Simulation summary

We ran r2SCAN+rVV10 on Lu-doped monoclinic HfO2 (P21/c) with Lu on 6.25% of cation sites and charge-compensating vacancies on 1.56% of O sites (in-plane lattice fixed to the polar phase's (001) plane at -2% biaxial strain, most stable orientation of this phase, one Hf30Lu2O63 special quasirandom structure) (remark: not checked against measurements) and found that its tr(ε^S)/3 (static, relative) is 16.2, its clamped static out-of-plane κ for the long axis along the film normal and the 2-fold axis in the film plane is 14.3, its ε∞ (mean) is 4.56, its smallest eigenvalue of the static εr tensor at zero strain change is 13.9, its intermediate principal static dielectric constant at constant strain is 17.0 and its highest principal static relative permittivity at constant strain is 17.8.
When a Ruddlesden-Popper Sr4Ti3O10 supercell (2 f.u.) in which Pb replaces 2 of the Sr atoms (lowest-energy ordering found, stress-free, P-1 symmetry, axes from the undistorted Ruddlesden-Popper structure (a ≤ b), single-domain clamped crystal at 0 K) is calculated with r2SCAN+rVV10 with PBEsol's Born charges and ε∞ (remark: this method missed its lab check; functionals disagree on whether it's polar), the mean static relative permittivity is 267, the εs along a is 259, the static permittivity in the b direction is 457 and the static relative permittivity along the c axis is 84.4.
We ran DFT-LDA on tetragonal ZrO2 in P42/nmc with La at 6.25% and Sc at 6.25% of the cation sites and O vacancies at 3.12% of the O sites for charge neutrality (zero stress, one Zr28La2Sc2O62 special quasirandom structure (SQS)) (remark: the same calculation in r2SCAN+rVV10 missed its lab check; the tetragonal cell is distorted, and is tetragonal only on average; the cell is held, and may deform if free; functionals disagree widely) and found that its tr(ε^S)/3 (static, relative) is 47.6, its smallest eigenvalue of the static εr tensor at zero strain change is 29.0, its intermediate principal static dielectric constant at constant strain is 52.8 and its highest principal static relative permittivity at constant strain is 61.0.
We ran r2SCAN+rVV10 with PBEsol's Born charges and ε∞ on the 8-formula-unit BaZrO3 perovskite supercell with 1 Si substituted for Zr (stress-free, space group Cm, pseudocubic axes a ≤ b ≤ c, single domain at 0 K and fixed strain) (remark: this method missed its lab check; functionals disagree over twofold along one direction; functionals disagree on how polar it is; the cell is polar, so this may be a frozen ferroelectric's response; its symmetry isn't settled) and found that its mean static relative permittivity is 47.7, its εs along a is 47.6, its static permittivity in the b direction is 47.6 and its static relative permittivity along the c axis is 47.8.
We ran GGA-PBEsol on an anatase TiO2 supercell of 32 formula units with 2 Ti replaced by Al and 1 O vacancy (energetically most favorable arrangement found, stress-free cell (C2/m), referred to ideal anatase axes with a ≤ b, mechanically clamped single-domain response at 0 K) (remark: the same calculation in r2SCAN+rVV10 missed its lab check) and found that its mean static relative permittivity is 44.6, its εs along a is 48.9, its static permittivity in the b direction is 57.9 and its static relative permittivity along the c axis is 26.9.
We ran GGA-PBEsol on monoclinic (P21/c) ZrO2 with Ge on 3.12% of the cation sites and Sn on 3.12% of the cation sites (stress-free, one quasi-random Zr30GeSnO64 cell) and found that its tr(ε^S)/3 (static, relative) is 20.5, its smallest eigenvalue of the static εr tensor at zero strain change is 17.0, its intermediate principal static dielectric constant at constant strain is 21.0 and its highest principal static relative permittivity at constant strain is 23.5.
We ran GGA-PBEsol on Zn-doped rock-salt CaO (4 Zn replacing Ca in 16 formula units) (one stress-free quasi-random supercell, space group: P1, pseudocubic axes: a ≤ b ≤ c, single domain, temperature: 0 K, strain: fixed) (remark: the same calculation in r2SCAN+rVV10 missed its lab check; functionals give different space groups) and found that its mean static relative permittivity is 26.0, its εs along a is 25.4, its static permittivity in the b direction is 30.5 and its static relative permittivity along the c axis is 22.3.
When polar orthorhombic (Pca21) Hf0.5Zr0.5O2 with La on 3.12% of the cation sites and P on 3.12% of the cation sites (zero stress, one Hf15Zr15LaPO64 special quasirandom structure (SQS)) is calculated with GGA-PBEsol, the tr(ε^S)/3 (static, relative) is 25.4, the εa at fixed strain (static, long axis) is 21.8, the constant-strain static dielectric constant, b-axis component is 27.5 and the εc at fixed strain (static, polar axis) is 26.8.